{"formula": "reaction [Sb(OH)3] + C2H8O7P2 ⇌ [Sb(C2H6O7P2)(OH)(H2O)2] in aqueous solution", "case": "ligand, in any protonation state: 1-hydroxyethane-1,1-diphosphonate", "xc": "PBE0-D3(BJ)/SMD//B3LYP-D4 with 12 explicit outer waters", "remark": "not checked against measurements, and ωB97M-V/SMD's mean absolute error on binding constants is 1.8 log units", "log10 of the equilibrium constant at 25 °C": 3.9}